non-crystalline In-Ga oxide of metal composition In:Ga = 2:1, In atom (neighbours O at 2.06, 2.07, 2.29 and 2.39 Å; H at 1.72 Å; nearest metal In at 3.17 Å; 1.72 Å from the defect) at an O vacancy holding two H (charge 0; as two H on metals; the missing O was bonded to 2 In and 1 Ga; nearest metals Ga at 1.9 Å, In at 2.0 Å, In at 2.1 Å, In at 3.4 Å and In at 3.8 Å)
functional: r2SCAN meta-GGA
remark: not checked against measurements; a learned potential made the glass; the structure isn't a minimum in HSE06; includes a lasting rearrangement of the glass; with the core hole its sign may differ
initial-state In 1s binding-energy shift (relative to its element's mean in the defect-free film): -0.04 eV
initial-state In 1s binding-energy shift (relative to the same atom without the defect): 0.32 eV

Zn substituted at the Cu position in non-crystalline Cu50Zr50, mean over sites
functional: r2SCAN meta-GGA
remark: a learned potential made the glass
magnetic moment of Zn: 0 μB
distance from Zn to its nearest atom: 2.49 Å

SiHCl3* → SiCl3* + H* step on Ni/Si-terminated NiSi(111) carrying 1.9 preadsorbed N,N'-dimethylacetamidinate (Me-amd) ligands per nm², 1.54 nm² cell, Me-amd: N,N'-dimethylacetamidinate
functional: harmonic transition-state theory on optB88-vdW//rev-vdW-DF2
remark: the same calculation in rev-vdW-DF2 missed its lab check on clean surfaces' barriers; the layer rearranges into a higher form than its reference, and a lower one may exist; the search may have missed a lower arrangement of the layer; any barrier to entering the layer is left out; may be too fast, as any rise to the separated fragments isn't counted
log10 of the reaction probability per collision from the gas (300 °C, if the layer doesn't block it): -2.4

surface reaction AlHF2_ads → AlHF_ads + F_ads on single-crystal Ir(111)
functional: r2SCAN+rVV10//rev-vdW-DF2
remark: the same calculation in rev-vdW-DF2 missed its lab check; no saddle was found on the path; the top lies below the separated reactants or products
energy of the proposed path's top relative to the gas-phase reactant: -2.01 eV

the reaction TaCp2* → Ta(cyclo[CCHCHCHCH])(Cp)* + H* on N-terminated ε-TaN(10-11)
functional: harmonic transition-state theory on RPBE//rev-vdW-DF2
remark: an adsorbate's ring lies on the surface, and has nearly left its metal; the barrier may be too low, as DFT didn't follow the whole path; the barrier may be far too high, as the path may not begin at the reactant's lowest pose
log10 of the backward rate constant in s⁻¹ (300 °C, per site at unit coverages): -1.6

rocksalt SrO with 1 Sr replaced by Mg in a supercell of 16 formula units, stress-free, space group R3m, pseudocubic axes a ≤ b ≤ c
functional: DFT (PBEsol)
remark: the same calculation in PBEsol on the r2SCAN+rVV10 structure missed its lab check
optical permittivity along a: 3.86
optical permittivity along b: 3.86
optical permittivity along c: 3.86

reaction Ni(CH2CHCH2)(Cp)* → Ni(CH2CHCH2)* + (Cp)* on Ni-terminated δ-Ni2Si(100) (axes b < a < c) precovered with 5.7 CH3 per nm², 1.05 nm² cell
functional: harmonic transition-state theory on rev-vdW-DF2
remark: this method missed its lab check on clean surfaces' barriers; the layer rearranges into a higher form than its reference, and a lower one may exist; any barrier to entering the layer is left out; no saddle, and the path may rise further; may be too fast, as any rise to the separated fragments isn't counted
log10 of the reaction probability per collision from the gas (300 °C, if the layer doesn't block it): -6.1

isolated Zn adatom on Al(110)
functional: transition-state theory on r2SCAN+rVV10
remark: this method missed its lab check on barriers
rate per path of hopping in the easiest direction (25 °C): 530000 s⁻¹
rate per path of hopping in the easiest direction (100 °C): 1.2e+07 s⁻¹
rate per path of hopping in the easiest direction (250 °C): 4.5e+08 s⁻¹
rate per path of hopping in the easiest direction (400 °C): 3.3e+09 s⁻¹

GaAs in F-43m, Ti_Ga at the As core of the 30° Shockley partial dislocation, Burgers vector 1/6⟨112⟩, line along ⟨110⟩, glide plane (111), core structure: glide set, with its core atoms paired along the line, one defect per 16.0 Å of line
functional: r2SCAN meta-GGA
remark: not checked against measurements
transition level above the bulk valence band (+1/0, in the bulk): 0.37 eV

clean InN(11-20), reaction GaCl3(g) → GaCl2* + Cl* (dissociative adsorption; GaCl2 goes to the In atom and Cl to the N atom) at two bonded surface atoms (bare In and bare N), 1.40 nm² cell
functional: HSE06-D3(BJ)//r2SCAN+rVV10
remark: not checked against measurements
adsorption energy before reaction (negative if bound): -3.80 eV

molybdenite (MoS2) in P63/mmc, selenium-carbon pair (Se_S–C_S), 2H polytype, at the measured lattice, charge 0, C3v symmetry, local vibrational mode: the 3rd highest of 3, mostly of atoms other than the defect's C, 2-fold degenerate, in a phonon gap
functional: r2SCAN meta-GGA
remark: its lab check passed, but had no case like this
harmonic wavenumber: 248 cm-1
harmonic wavenumber (from the fewer displacements used to compare functionals): 250 cm-1
harmonic wavenumber (¹³C in place of ¹²C at the defect's C): 248 cm-1

Mo segregated at the Σ3 (111)[1-10] symmetric tilt grain boundary in fcc Rh, one solute atom per 0.75 nm²
functional: RPBE
remark: the same calculation in r2SCAN missed its lab check
segregation energy from a substitutional site in bulk Rh (negative if bound) (most stable site): -0.05 eV